Computed values

formula & symmetry & case & theory & result \\
\hline
Ta2Ga2C & P6_3/mmc & (10-12) facet & r²SCAN+rVV10 & electron work function 4.13 eV \\
NaSrMoReO8 & I-4 & - & HSE06 hybrid DFT & calculated E_gap 4.75 eV \\
Hf3SiS8 & C2/m & - & r²SCAN+rVV10 & modulus of rigidity (G) 20 GPa; Young's modulus 50 GPa \\
TaW2Pd & P4/mmm & (001) facet & r2SCAN meta-GGA & surface formation energy 2.01 J m-2 \\